Computed values

Compound; Case; Functional; Remark; Result
α-cristobalite SiO2(101) with 4.9 single silanols per nm²; "reaction O-Hf(NEtMe)3* + NH3 → O-Hf(NH2)(NEtMe)2* + HNEtMe (co-reactant's ligand exchange; following O-H* + Hf(NEtMe)4 → O-Hf(NEtMe)3* + HNEtMe; the grafted Hf is bonded to one O and one OH of the surface), 1.63 nm² cell"; rev-vdW-DF2//r2SCAN+rVV10; "not checked against measurements; includes a rearrangement after desorption; other bonds change too"; desorption energy of the gaseous product -1.04 eV
Si(001)-(2×1):H; "reaction H* + H* → H2(g) (recombinative desorption; both atoms leave one Ge atom) with both atoms from the first of two neighbouring top atoms that aren't dimerised (GeH-H and GeH-H), in-plane supercell area 2.36 nm²"; RPBE//r2SCAN+rVV10; "not checked against measurements; includes a rearrangement after desorption"; desorption energy of the gaseous product -0.45 eV
hydroxyl-terminated α-Al2O3(0001), 15.3 bridging OH per nm²; "reaction O-H* + Ru(EtCp)(dmpd) → O-Ru(EtCp)* + Hdmpd (first ligand exchange; dmpd = 2,4-dimethylpentadienyl), in-plane supercell area 1.37 nm²"; HSE06-D3(BJ)//r2SCAN+rVV10; "not checked against measurements; includes a rearrangement after desorption"; desorption energy of the gaseous product -0.39 eV
fluorinated monoclinic HfO2(-111), with 18.3 F per nm²; ligand transfer F* + SiHCl(CH3)2 → Cl* + SiHF(CH3)2, which hands Cl to a top Hf atom (originally bonded to 5 F and 3 O), 1.31 nm² cell; RPBE//r2SCAN+rVV10; "not checked against measurements; includes a rearrangement after desorption; the ligand ends on another atom; the starting site has a lower form; the surface is metastable, as it has a lower form"; desorption energy of the gaseous product -1.69 eV
Si(001)-(2×1):Cl; "reaction P(SiH3)3(g) + Cl* → P(SiH3)2* + SiH3Cl(g) (exchange with a surface group; the two bonds swap partners) at a surface Ge atom next to Ge, in-plane supercell area 2.36 nm²"; ωB97M-V//r2SCAN+rVV10; "not checked against measurements; includes a rearrangement after desorption"; desorption energy of the gaseous product -0.13 eV
GaN(0001), with three Cl for every four top Ga atoms; etch step *GaCl + *N + HF(g) + HF(g) → *GaCl-F + *N-H + HF(g) (HF splitting its H-F bond over GaCl and N, with a second HF as the proton's relay), initial N site coordination: 4 Ga at 1.93/1.94/1.95/1.98 Å, A_cell = 1.05 nm²; HSE06-D3(BJ)//r2SCAN+rVV10; "not checked against measurements; a better way to the gas may need less; other bonds change too; the polar slab has an unscreened field; the product isn't quite the equation's"; desorption energy of the gaseous product 0.02 eV
(0001) surface of ruthenium carrying 6.0 Cl per nm² on the terrace; etch step *RuO + *Cl → RuOCl(g) (the Ru is an adatom, and takes Cl from the terrace), 1.01 nm² slab cell; RPBE//r2SCAN+rVV10; "not checked against measurements; a structure isn't fully relaxed; other bonds change too; the open-shell product is less sure; the product is barely a minimum"; desorption energy of the gaseous product 2.89 eV
NH2/H-terminated AlN(10-10) (one NH2 per surface Al, one H per surface N); reaction N-H* + GaMe3 → N-GaMe2* + CH4 (first ligand exchange), A_cell = 0.93 nm²; RPBE//r2SCAN+rVV10; "not checked against measurements; includes a rearrangement after desorption"; desorption energy of the gaseous product -0.28 eV
(001)-oriented tetragonal SrTiO3 with a clean SrO-terminated surface; "etch step *OH + *OH → *O + H2O(g) (H2O forming from OH and a neighbouring OH; once the site has reacted with 2 HBr), 1.21 nm² slab cell"; r2SCAN+rVV10; "not checked against measurements; the product is barely a minimum"; desorption energy of the gaseous product 1.13 eV
Au(111) with 7.7 F per nm² on its terrace; etch step *AuF + *F → AuF2(g) (the Au is an adatom, and takes F from the terrace), 1.16 nm² cell; RPBE//r2SCAN+rVV10; "not checked against measurements; the open-shell product is less sure"; "desorption energy of the gaseous product 0.57 eV; desorption energy of the gaseous product (from its lowest adsorbed form found) 0.66 eV"
a-Si3N4 with 4.3 NH2/nm² and 4.3 NH/nm²; etch step (*N)2(*NH)SiF + HF(g) + H2O(g) → (*N)(*NH)SiF2 + *NH + H2O(g) (HF breaking the Si-N back bond (to *N), with H2O as the proton's relay), Si site with initial bond lengths Si-F 1.61 Å and Si-N 1.70, 1.78, 1.82 Å, breaking the 1.78 Å bond, 1.16 nm² cell; rev-vdW-DF2//r2SCAN+rVV10; "not checked against measurements; a better way to the gas may need less; its edge-sharing tetrahedra may be unusually reactive; one patch of a glass that a learned potential made; one site of one small amorphous model; the surface is metastable, as it has a lower form"; desorption energy of the gaseous product 0.53 eV
(110) surface of molybdenum carrying 3.6 F per nm² on the terrace; etch step *MoOF2 + *F → MoOF3(g) (the Mo is an adatom, and takes F from the terrace), 1.12 nm² slab cell; rev-vdW-DF2//r2SCAN+rVV10; "not checked against measurements; a structure isn't fully relaxed; the open-shell product is less sure"; desorption energy of the gaseous product 3.98 eV
clean anatase TiO2(101); "etch step *OH + *OH → *O + H2O(g) (H2O forming from OH and a neighbouring OH; once the site has reacted with 2 HCl), 1.16 nm² slab cell"; rev-vdW-DF2//r2SCAN+rVV10; not checked against measurements; desorption energy of the gaseous product 0.61 eV
(110) surface of niobium carrying 3.3 Cl per nm² on the terrace; etch step *NbOCl2 + *Cl → NbOCl3(g) (the Nb is an adatom, and takes Cl from the terrace), 1.23 nm² slab cell; rev-vdW-DF2//r2SCAN+rVV10; not checked against measurements; "desorption energy of the gaseous product 4.32 eV; desorption energy of the gaseous product (from its lowest adsorbed form found) 4.76 eV"
uncovered monoclinic ZrO2 (001); "etch step *Zr + *OH + HF(g) → *Zr-F + H2O(g) (HF turning OH into H2O; once the site has reacted with 1 HF), 1.07 nm² slab cell"; RPBE//r2SCAN+rVV10; "not checked against measurements; a better way to the gas may need less; the surface is metastable, as it has a lower form"; desorption energy of the gaseous product 0.98 eV
OH-covered a-InGaZnO4 with 6.9 OH nm⁻²; reaction O-H* + Ta(NtBu)(NEt2)3 → O-Ta(NtBu)(NEt2)2* + HNEt2 (first ligand exchange), in-plane supercell area 1.16 nm²; RPBE//r2SCAN+rVV10; "not checked against measurements; includes a rearrangement after desorption; one patch of a glass that a learned potential made"; desorption energy of the gaseous product -1.91 eV
otherwise clean Si(001)-2×1, with one Sb atom in the nearest like top site that isn't bonded to the site; reaction H* + H* → H2(g) (recombinative desorption) at neighbouring atoms of two dimers in one row (Si-H and Si-H), 2.36 nm² cell; r2SCAN+rVV10; "not checked against measurements; a bare dimer is flat rather than buckled in some state; includes a rearrangement after desorption"; desorption energy of the gaseous product -0.13 eV
hydroxylated rutile SnO2(110) with terminal OH at 4.7 nm⁻² and bridging OH at 4.7 nm⁻²; reaction O-H* + SnI4 → O-SnI3* + HI (first ligand exchange), in-plane supercell area 1.29 nm²; r2SCAN+rVV10; "not checked against measurements; includes a rearrangement after desorption; other bonds change too; sensitive to the slab's thickness"; desorption energy of the gaseous product -0.18 eV